Computed values

Crystal	Space group	Theory	Remark	Result
GaCdAsS	R3m	r2SCAN	-	reciprocal of the direction-averaged inverse hole effective mass 0.148 m₀
sodium tetrachloromercurate	Cmmm	PBEsol	doubtful	reciprocal of the direction-averaged inverse hole effective mass 2.146 m₀
Pb2Sn2S2TeSe	Pm	LDA	-	reciprocal of the direction-averaged inverse hole effective mass 0.264 m₀; shear modulus (VRH average) 20.61 GPa; Hill-averaged Young's modulus 51.95 GPa; Poisson's ratio (Voigt–Reuss–Hill average) 0.260
Hf2CaSrO6	Pmc2_1	PBEsol	doubtful: two programs disagree under PBEsol	reciprocal of the direction-averaged inverse hole effective mass 0.871 m₀
ZrCdAg2Se2Te2	Fmm2	r²SCAN+rVV10	-	reciprocal of the direction-averaged inverse hole effective mass 0.639 m₀
TiGe3N4O2	P1	r2SCAN	doubtful	reciprocal of the direction-averaged inverse hole effective mass 4.582 m₀
RhAgK2H6	P-3m1	LAK	doubtful	reciprocal of the direction-averaged inverse hole effective mass 1.226 m₀
CaSrS2O8	P-3m1	r²SCAN+rVV10	-	reciprocal of the direction-averaged inverse hole effective mass 2.736 m₀
Al5NPAs3	Cm	PBEsol	-	reciprocal of the direction-averaged inverse hole effective mass 0.422 m₀; highest zone-center phonon frequency of the computed cell 648.1 cm⁻¹
ZrCa6S8	Fm-3m	MVS	-	reciprocal of the direction-averaged inverse hole effective mass 0.706 m₀
HfCdN2	I4_1/amd	r2SCAN	-	reciprocal of the direction-averaged inverse hole effective mass 0.596 m₀
Zr3HfCl8	R3m	r²SCAN+D3(BJ)	-	reciprocal of the direction-averaged inverse hole effective mass 0.638 m₀; highest zone-center phonon frequency of the computed cell 340.0 cm⁻¹; mixing energy relative to ZrCl2 and HfCl2 in the R3m structure -0.184 meV atom⁻¹
Be2CdZnO4	P3m1	GAM	-	reciprocal of the direction-averaged inverse hole effective mass 0.973 m₀; shear modulus (VRH average) 37.76 GPa; Hill-averaged Young's modulus 102.9 GPa; elastic modulus C11 150.2 GPa; elastic modulus C12 96.89 GPa
Zn2Cd2MgO5	Imm2	WC	-	reciprocal of the direction-averaged inverse hole effective mass 0.414 m₀
IrPS	Pmn21	r2SCAN	-	reciprocal of the direction-averaged inverse hole effective mass 0.410 m₀
Zn2CdMgTe4	I-4	PBEsol	-	reciprocal of the direction-averaged inverse hole effective mass 0.225 m₀; shear modulus (VRH average) 17.30 GPa; Hill-averaged Young's modulus 45.89 GPa; highest zone-center phonon frequency of the computed cell 247.1 cm⁻¹; mixing energy relative to MgZnTe2 and CdZnTe2 in the I-42d structure 0.405 meV atom⁻¹; Poisson's ratio (Voigt–Reuss–Hill average) 0.326
MnSbO2I	P2_1/m	LDA	not the ground state	reciprocal of the direction-averaged inverse hole effective mass 1.506 m₀; maximum local spin moment 4.709 μ_B
Cu2Cs2Cl2IBr	Amm2	AM05	doubtful	reciprocal of the direction-averaged inverse hole effective mass 3.156 m₀
BeMgCsI5	P1	PBEsol	doubtful	reciprocal of the direction-averaged inverse hole effective mass 1.033 m₀
Na2SiS3	Cmc2_1	r²SCAN+D3(BJ)-ATM	-	reciprocal of the direction-averaged inverse hole effective mass 1.263 m₀
ZnCd3S3Te	R3m	vdW-DF	-	reciprocal of the direction-averaged inverse hole effective mass 0.259 m₀; shear modulus (VRH average) 14.53 GPa; Hill-averaged Young's modulus 39.77 GPa; elastic modulus C11 72.18 GPa; elastic modulus C12 38.08 GPa
CsCuCdTe2	Cmme	PBEsol	-	reciprocal of the direction-averaged inverse hole effective mass 0.673 m₀; shear modulus (VRH average) 7.43 GPa; Hill-averaged Young's modulus 19.45 GPa; Poisson's ratio (Voigt–Reuss–Hill average) 0.310; longitudinal wave velocity of the polycrystalline aggregate 2.202 km s⁻¹
CaBa2B2Se5S	P1	r2SCAN	-	reciprocal of the direction-averaged inverse hole effective mass 0.671 m₀; highest zone-center phonon frequency of the computed cell 815.8 cm⁻¹; mixing energy relative to Ba2CaB2S6 and Ba2CaB2Se6 in the C2/m structure 1.540 meV atom⁻¹
HgSc4As4S	R3m	r2SCAN	doubtful: two programs disagree under PBEsol	reciprocal of the direction-averaged inverse hole effective mass 2.642 m₀